Computed values

- one Cl atom replacing one O atom in amorphous In-Zn oxide (In:Zn atomic ratio 1:5), mean value over the sites: HISS + transition-state theory with r2SCAN prefactors (remark: a learned potential made the glass; not checked against measurements; a lower hop is often missed; one hop doesn't show how mobile it is) log10 of the lowest-barrier hop rate per second, charge +1, Cl moving to another site, at 100 °C -5.2, log10 of the lowest-barrier hop rate per second, charge +1, Cl moving to another site, at 250 °C -0.1, log10 of the lowest-barrier hop rate per second, charge +1, Cl moving to another site, at 400 °C 2.8
- IrAl in Pm-3m, Co migration by the vacancy mechanism, on Ir's site, paired with a vacancy of Ir: optB86b-vdW on r2SCAN geometries (remark: not checked against measurements; may not be converged with the cell's size) vacancy–solute binding energy, positive for attraction -0.13 eV
- protonolysis reaction Pt(NH2)F5(g) + NH3(g) → Pt(NH2)2F4(g) + HF(g): ωB97M-V//ωB97X-D3(BJ) (remark: this method missed its lab check on activation energies; strong spin-orbit coupling is left out) TS enthalpy relative to isolated reactants (triplet surface, T = 298 K) -12.4 kJ/mol
- alpha-aluminum oxide, complex of substitutional zirconium on the aluminum site and substitutional germanium on the aluminum site, charge state -1, total spin 1/2, approximate point group C3: r2SCAN on HSE06 geometries net spin magnetization summed over all Al sites 0.01 electrons, net spin magnetization summed over all Ge sites 0.41 electrons, net spin magnetization summed over all O sites 0.39 electrons, net spin magnetization summed over all Zr sites 0.19 electrons
- aluminum nitride (AlN), complex of substitutional sulfur on the nitrogen site and substitutional carbon on the nitrogen site, charge 0, Cs symmetry, atom: the defect's C, with 4 Al as neighbours: DFT (r2SCAN) on-site force constant along the stiffest axis (all other atoms fixed) 27.1 eV/Å², self-force constant along the middle principal axis with the rest of the lattice frozen 26.8 eV/Å², self-force constant along the softest principal axis with the rest of the lattice frozen 22.8 eV/Å²
- gaseous InCl2Br, name: bromodichloroindium: binary-encounter-Bethe (BEB) theory on G0W0 levels//ωB97X-D3(BJ) (remark: not checked against measurements) total electron-impact ionization cross section Q_ion(12 eV) 0.171 Å², total electron-impact ionization cross section Q_ion(15 eV) 2.34 Å², total electron-impact ionization cross section Q_ion(20 eV) 5.98 Å², total electron-impact ionization cross section Q_ion(30 eV) 10.4 Å², total electron-impact ionization cross section Q_ion(50 eV) 13.9 Å², total electron-impact ionization cross section Q_ion(70 eV) 14.5 Å²
- amorphous Si2N2O, reaction Si-N + H2S → Si-SH + H-N of one molecule with one Si-N bond, at one 1.87 Å bond picked for a low transition state and for a low product, with the attacked Si bonded to 1 O and 3 N, and the leaving N to 3 Si at angles of 89° and 153° to the bond: PBE0-D3(BJ) on r2SCAN+rVV10 geometries (remark: not checked against measurements; a learned potential made the glass) energy of the pre-reaction complex relative to the gas-phase molecule and the bare glass 0.17 eV
- nitrogen at the coincidence-lattice interface of rhodium (111) with the (0001) face of β-phase Si3N4, solute coverage 1 atom per 1.56 nm², 25:3 coincidence cell, 30° rotation, Si3N4 strained 2% and 2%: DFT (r2SCAN) (remark: not checked against measurements; an idealized interface, with no sites tried inside the Si3N4; the host has moments that may be an artifact; the fracture surfaces are metastable; includes a transfer of charge that parted faces wouldn't have) free-surface segregation energy from an interstitial site in bulk Rh (negative if bound), solute on the Si3N4 fracture surface -0.57 eV
- the gas-phase dissociative electron attachment e⁻ + Al(CH2Ph)Cl2 → AlCl2⁻ + CH2Ph: CCSD(T)//ωB97X-D3(BJ) (remark: not checked against measurements) thermodynamic threshold energy at 0 K 0.72 eV
- Sb_3 cluster on the clean wurtzite ZnO(10-10) surface, adsorption only, no surface reaction: r2SCAN+rVV10 (remark: this method missed its lab check) heaped or upright minus flat-lying energy difference 0.91 eV
- gaseous SnH3(CF3), name: trihydrido(trifluoromethyl)tin: binary-encounter-Bethe (BEB) theory on Hartree-Fock orbitals with an ωB97M-V threshold (remark: this method missed its lab check) maximum total EI cross section 8.60 Å²
- a-InGaZnO (In:Ga:Zn = 3:1:2), O atom (bonded to 1 In, 1 Ga and 2 Zn; 3.94 Å from the defect) at interstitial H (charge -1; as H on metal; nearest metals Ga at 1.7 Å, In at 1.9 Å, In at 2.3 Å, Zn at 3.2 Å and Ga at 3.5 Å): DFT (r2SCAN) (remark: not checked against measurements; a learned potential made the glass; usually not the lowest form at this charge; without the cell's charged background, about 0.2 eV higher per unit of positive charge; with the core hole its sign may differ) ΔEB(O 1s, initial state) with respect to the pristine-film O average 0.72 eV, initial-state contribution to the O 1s binding energy shift, referenced to the same atom with no defect present -0.03 eV
- rhombohedral LAO, interstitial ruthenium atom: hybrid DFT (HSE06) (remark: a lower state may be missing; less sure for a partly filled d or f shell; r2SCAN misplaces the host's 4f levels; the host's gap may be too narrow; this method missed its lab check) (3+/4+) charge transition level above the VBM 0.74 eV, (3+/4+) charge transition level below the CBM 4.73 eV, (2+/3+) charge transition level above the VBM 1.19 eV, (2+/3+) charge transition level below the CBM 4.29 eV, (+/2+) charge transition level above the VBM 1.94 eV, (+/2+) charge transition level below the CBM 3.54 eV
- RuSi in Pm-3m, He migration by the interstitial mechanism: r2SCAN+rVV10 on rescaled r2SCAN geometries (remark: not checked against measurements; the barrier differs much at the rougher settings that chose the path) migration barrier for 3D diffusion without ZPE correction 0.63 eV, 3D diffusion barrier with r2SCAN zero-point correction 0.58 eV
- bare RuAl(110), ordered monolayer of the phosphonic acid C10H6F17O3P (R-PO(OH)2 → RPO3H* + ½ H2, R = 1H,1H,2H,2H-perfluorodecyl), 2.28 molecules per nm², 2 per cell: optB88-vdW on rev-vdW-DF2 geometries (remark: not checked against measurements; r2SCAN+rVV10's magnetism here may be an artefact; noisy by about 0.05 eV) work function of the bare surface 4.93 eV
- the aqueous cleavage of the Si-H bond of Si(SiH3)F2-H (a cluster model of silicon) by water (helped by NH3), 3 further explicit waters, etchant at 1 mol/L, associative path: r2SCAN-D4/SMD//B3LYP-D4 (remark: this method missed its lab check) Gibbs free energy of the reactant complex relative to the separated reactants at 25 °C 23.2 kJ/mol, Gibbs energy change at 25 °C on going from the separated reactants to transition state 1 (Si-O formation accompanied by 2 H transfers) 15.0 kJ/mol, Gibbs free energy change for forming the intermediate adduct from the separated reactants at 25 °C -25.5 kJ/mol, free energy of the second transition state (Si–H bond breaking and hydrogen transfer) with respect to the isolated reactants at 25 °C 14.4 kJ/mol, ΔGPC relative to isolated reactants (T = 25 °C) -107.6 kJ/mol
- a-Ga2O3, O atom (bonded to 3 Ga; 3.39 Å from the defect) at interstitial H (charge -1; as a hydroxyl; nearest metals Ga at 2.4 Å, Ga at 2.5 Å, Ga at 2.7 Å, Ga at 2.7 Å and Ga at 2.8 Å): LAK on r2SCAN geometries (remark: such values missed their lab check; a learned potential made the glass; metals trap two of the electrons) ¹⁷O quadrupolar coupling constant C_Q 3.71 MHz
- hexagonal germania, substitutional yttrium on the germanium site, charge 0, spin 1/2, about C1 symmetry, nucleus: Ge with 4 O at 1.70 to 1.77 Å, 4.03 Å from the atom with the most spin: hybrid DFT (HSE06) (remark: a lower, rearranged state exists; the isotropic part lacks core polarization) ⁷³Ge isotropic HF parameter a 1.31 MHz, anisotropic ⁷³Ge hyperfine coupling constant b (A∥ = a + 2b) -0.07 MHz
- bixbyite yttria, complex of substitutional hafnium on the yttrium site and substitutional fluorine on the oxygen site, ground-state configuration in each charge state: DFT (r2SCAN) (remark: not checked against measurements) ΔV_rel (q = -1, EF = EV) 2.8 Å3, relaxation volume for q = -1, EF at the CBM -1.6 Å3
- substitutional S replacing the dangling-bond N of the Ga3 back-bonded site near a Si3N4–polar GaN interface, 1.0 Å into the GaN from its (000-1) nitrogen-face interface with Si3N4 (interface 2): hybrid DFT (HSE06) (remark: one site in one model; this method missed its lab check) a_iso (14N, atom with the most spin, q = +1) 35.1 MHz
- monoclinic hafnia, complex of substitutional sulfur on the oxygen site and substitutional magnesium on the hafnium site, charge state -2, at the O site coordinated by 3 Hf at 2.04–2.14 Å: DFT (r2SCAN) (remark: such values missed their lab check) initial-state O 1s core-level binding-energy shift relative to the perfect crystal, averaged over 2 atoms 2.3 Å from the defect center -0.94 eV, O 1s binding energy shift relative to defect-free bulk in the initial-state approximation (single atom 2.4 Å from the defect centre) -1.00 eV, O 1s binding energy shift relative to defect-free bulk in the initial-state approximation (single atom 2.6 Å from the defect centre) -1.06 eV, O 1s binding energy shift relative to defect-free bulk in the initial-state approximation (single atom 2.7 Å from the defect centre) -0.78 eV, O 1s binding energy shift relative to defect-free bulk in the initial-state approximation (single atom 3.1 Å from the defect centre) -0.60 eV, O 1s binding energy shift relative to defect-free bulk in the initial-state approximation (single atom 3.4 Å from the defect centre) -0.33 eV
- H-covered 4H-SiC(0001), reaction SiH2(g) + H* → SiH3* (insertion in a surface bond) at a surface Si atom, 0.98 nm² cell: RPBE//r2SCAN+rVV10 (remark: not checked against measurements; a structure isn't fully relaxed) E(product, best site found) − E(separated reactants) -2.01 eV
- polar orthorhombic (Pca21) HfO2 with La on 6.25% of the cation sites and compensating vacancies on 1.56% of the O sites, clamped to the polar phase's (111) plane at -2% biaxial strain, in its own lowest orientation, one quasi-random Hf30La2O63 cell: r2SCAN+rVV10 (remark: not checked against measurements) smallest of the three pseudocubic lattice parameters 5.028 angstrom, middle pseudocubic lattice parameter 5.063 angstrom, maximum pseudocubic lattice parameter 5.220 angstrom
- AlAs (F-43m) with Mg on 1.56% of the Al sites (3.4×10²⁰ cm⁻³), periodic array of neutral dopants, at the undoped r2SCAN lattice, no spin-orbit coupling: DFT (r2SCAN) (remark: the same calculation in HSE06 missed its lab check) hole Drude effective mass 0.595 m_0, unscreened plasma frequency 0.889 eV
- α-cristobalite SiO2(101) surface with 4.9 single silanol groups per nm², band of the bend of OH bonded to Si (the lower in wavenumber of 2 such; one mode per cell) at the reacting site after the step O-Ru(EtCp)* + N2H4 → O-Ru(NHNH2)* + EtCpH (earlier: Ru(EtCp)(dmpd) binds at O-H and loses dmpd as Hdmpd; dmpd = 2,4-dimethylpentadienyl), computational cell 1.6 nm² in area: r2SCAN+rVV10 (remark: such values missed their lab check in r2SCAN+rVV10; the product may have lower forms) ω_harm 1050 cm⁻¹, harmonic frequency ω of the deuterated analog (D for H) 793 cm⁻¹
- the reactant complex of the gas-phase ligand exchange ZrH2Cl2 + SiH4 → ZrH3Cl + SiH3Cl, singlet: PW6B95-D3(BJ)//ωB97X-D3(BJ) (remark: not checked against measurements) relative enthalpy at 298 K (vs. separated reactants) -45.6 kJ/mol
- bare (110)-oriented rutile SnO2 surface, etch step *Sn + *OH + HCl(g) → *Sn-Cl + H2O(g) (HCl turning OH into H2O; once the site has reacted with 1 HCl), simulation box with 1.29 nm² in-plane area: r2SCAN+rVV10 (remark: sensitive to the slab's thickness) ZPE contribution to the overall reaction energy (reactants and products both separated) 0.04 eV
- the reaction Ti(CH3)Cl3* → Ti(CH2)Cl3* + H* on Al-terminated γ-TiAl(110) precovered with 8.8 H per nm², 1.37 nm² cell: r2SCAN+rVV10//rev-vdW-DF2 (remark: the same calculation in rev-vdW-DF2 missed its lab check on clean surfaces' barriers; the energy of spin polarization is rev-vdW-DF2's; the slab's lower magnetic state isn't used) activation energy from the adsorbed reactant 1.35 eV
- amorphous In-Ga oxide (In:Ga = 1:5), Ga atom (bonded to 5 O; 3.97 Å from the defect) at an O vacancy with one H 3.2 Å away (charge -1; as H on metal; the missing O was bonded to 3 Ga; the metals nearest to the vacant site are Ga at 1.6 Å, In at 1.8 Å, Ga at 2.1 Å, Ga at 3.1 Å and Ga at 3.4 Å): HSE06 on r2SCAN geometries (remark: such values missed their lab check; a learned potential made the glass; metals trap two of the electrons, and in HSE06 such forms are almost never as stable as charge +1) ⁷¹Ga C_Q 18.5 MHz
- clean (2 × 1) Si(001) surface, band of the rock of GeH2 bonded to Ge (mixed with the rock of GeH2 bonded to two Ge; one mode per cell) at the reacting site after the step Ge2H6(g) → Ge2H5* + H* (at neighbouring atoms of two dimers in one row (bare Si and bare Ge)), computational cell 2.4 nm² in area: r2SCAN+rVV10 (remark: not checked against measurements; the product may have lower forms) absolute IR intensity A per cell (E-field perpendicular to the surface) 0.0 km/mol
- second intermediate in the aqueous cleavage of the Si-O bond of SiF3-OH by H2PO4⁻, 3 further explicit waters, etchant at 1 mol/L, associative path; at this point: adduct: ωB97M-V/SMD//B3LYP-D4 Wiberg bond order (WBO) of the silicon–oxygen bond to the leaving group 0.45, IAO charge on the central Si atom 2.04 e, IAO charge q(O) of the leaving atom -0.73 e
- zinc-blende ZnS in F-43m, Cr on Zn's site, net spin 4 μB at charge 0 and 5 μB at charge -1: r2SCAN + one-dimensional multiphonon theory with HSE06 coupling (remark: the carrier changes its orbital on the way; other routes probably dominate; such values missed their lab check badly, and real capture can be far faster) direct multiphonon electron capture cross-section at room temperature, charge state 0 2.8e-19 cm²